Task: estimate the r2SCAN result for the Ti-N pair (Ti_Hf–N_O) in baddeleyite-type HfO2 (charge +3, on the O site with 3 Hf at 2.04 to 2.14 Å, atom: O with 1 N at 1.46 Å, 1 Ti at 1.97 Å and 2 Hf at 2.40 to 2.75 Å, 1.5 Å from the defect).
Answer: Bader charge of O (ground state) -0.84 e and change in the Bader charge of O (from the perfect crystal) 0.45 e

Task: estimate the HISS + one-dimensional multiphonon theory with HSE06 coupling result for Tc incorporated on the Si sublattice (Tc_Si) in low quartz (SiO2) (net spin 4 μB at charge -1 and 3 μB at charge -2) (remark: the repulsion is overstated; depends on where the coupling is taken; such values missed their lab check badly, and real capture can be far faster).
Answer: direct multiphonon capture cross-section at 300 K (electron capture at charge -1) 4.7e-19 cm²